N vacancy with added F near the Al₂SiO₅/GaN(0001) interface, interface 2 (Al₂SiO₅ on N-polar GaN(000-1)), 0.8 Å into the GaN; HSE06 hybrid DFT (remark: one site in one model); total spin magnetic moment (q = +1): 1 μB; closest-neighbor bond length of the F atom, to Si, charge state +1: 1.656 Å; IAO partial charge on F (charge state +1): -0.47 e; largest Hirshfeld atomic magnetic moment, on Ga, in charge state +1: 0.23 μB
near-interfacial V_O center in the SiO₂ (amorphous)/β-Ga₂O₃(-201) stack, 1.7 Å into the β-Ga₂O₃ layer from interface 1, site with 3 gallium neighbours; HSE06 hybrid DFT (remark: one site in one model); total spin magnetic moment (q = 0): 0.00 μB; closest Ga–Ga distance across the vacancy at charge 0: 2.68 Å
H_i in the interfacial region of SiO₂ on Si(001), 1.2 Å into Si, measured from interface 1, 2 Si bonds (q = +1), 1 Si bonds (q = -1); HSE06 hybrid DFT (remark: one site in one model); total spin magnetic moment (q = 0): 1 μB; closest-neighbor bond length of the H atom, to Si, charge state 0: 1.494 Å; IAO partial charge on H (charge state 0): -0.17 e; largest Hirshfeld atomic magnetic moment, on Si, in charge state 0: 0.46 μB
a Ge dangling bond (backed by two Si and one Ge) with added Cl near the interface of SiO2 on relaxed Si0.25Ge0.75(001), 1.4 Å into the Si0.25Ge0.75 from interface 1; HSE06 hybrid DFT (remark: one site in one model); total spin magnetic moment (q = 0): 0.00 μB; closest-neighbor bond length of the Cl atom, to Ge, charge state 0: 2.197 Å; IAO partial charge on Cl (charge state 0): -0.29 e
As dangling bond (backed by two Ga) with added SH near the interface of Al2O3 on As-terminated GaAs(001), 0.7 Å deep in GaAs, interface 1, top As-terminated GaAs(001)/Al₂O₃ interface; HSE06 hybrid DFT (remark: one site in one model; the passivant doesn't stay bonded at the defect; the defect moves or rebonds away from this site); total spin magnetic moment (q = 0): 0.00 μB
one H2 molecule on free-standing graphene with a four-atom hole (one C and its three neighbours), at the maximum of the minimum-energy path through the sheet; r²SCAN+rVV10 (remark: the spin state depends on the k-mesh); total magnetization: 1 μB
O_i in the interfacial region of HfSiO₄ on Si(001), HfSiO₄ on the lower Si(001) face, interface 2, 0.5 Å into the Si, bonded to 3 Si for q = +2, to 2 Si for q = -2; HSE06 hybrid DFT (remark: one site in one model; its rebonding leaves an atom further out short of a bond); total spin magnetic moment (q = -2): 0.00 μB; closest-neighbor bond length of the O atom, to Si, charge state -2: 1.694 Å; IAO partial charge on O (charge state -2): -0.96 e
a regular O atom (as a self-trapping site) near the interface of amorphous HfO2 on amorphous SiO2, 0.6 Å into the amorphous HfO2 from interface 2, at a site bonded to 1 Hf + 1 Si; HSE06 hybrid DFT (remark: one site in one model); total spin magnetic moment (q = +1): 1 μB; largest Hirshfeld atomic magnetic moment, on O, in charge state +1: 0.73 μB
oxygen vacancy (V_O) close to the interface of gallium-terminated GaAs(001) with HfO₂, 3.5 Å into the amorphous HfO2 from interface 2, the lower cation-terminated (001) face of GaAs against HfO2, at a site bonded to 2 Hf; HSE06 hybrid DFT (remark: one site in one model; the defect moves or rebonds away from this site); total spin magnetic moment (q = +2): 0.00 μB; closest Hf–Hf distance across the vacancy at charge +2: 4.01 Å
Zn substituting for Hf near the a-HfO₂/a-InGa₃Zn₂O₈ interface, 1.7 Å deep in the a-HfO₂ layer measured from interface 1, bonded to 6 O; HSE06 hybrid DFT (remark: one site in one model); total spin magnetic moment (q = -2): 0.00 μB; closest-neighbor bond length of the Zn atom, to O, charge state -2: 1.994 Å; IAO partial charge on Zn (charge state -2): 1.52 e
O vacancy with added F near the Al₂O₃/Ge(001) interface, a-Al₂O₃ region, 0.4 Å from interface 1 (top face of Ge(001) facing Al₂O₃); HSE06 hybrid DFT (remark: one site in one model); total spin magnetic moment (q = -2): 1 μB; closest-neighbor bond length of the F atom, to Al, charge state -2: 1.693 Å; IAO partial charge on F (charge state -2): -0.59 e; largest Hirshfeld atomic magnetic moment, on Ge, in charge state -2: 0.28 μB
interstitial C near the interface of SiO2 on the polar faces of 4H-SiC (model 3), 5.4 Å into the 4H-SiC from interface 2, the C face, (000-1), of 4H-SiC against SiO2, bonded to 1 C + 2 Si at charge +2, bonded to 4 Si at charge -2; HSE06 hybrid DFT (remark: one site in one model); total spin magnetic moment (q = -1): 1 μB; minimum bond length at the C atom (C–C bond), charge state -1: 1.406 Å; IAO partial charge on C (charge state -1): -0.68 e; largest Hirshfeld atomic magnetic moment, on C, in charge state -1: 0.41 μB